Simulation summary

Task: estimate the r²SCAN on r²SCAN+rVV10 geometries result for a surface W atom (bonded to 10 W, and to O and Mo of the adsorbate; level with the adsorbate-free surface's top heavy atom; one of 3 alike) beside the adsorbed product of the step MoO2Cl* → MoO2* + Cl* (earlier: MoO2Cl2 dissociates at its bond to Cl) on pristine tungsten (110) substrate (at a coverage of 0.88/nm²) (remark: the product may have lower forms).
Answer: atoms-in-molecules (AIM) charge on W in the ground state 0.30 e, Bader charge of W with the core hole (hole charge included) -0.29 e and difference between the highest and lowest initial-state W 4f7/2 shifts of like atoms 0.30 eV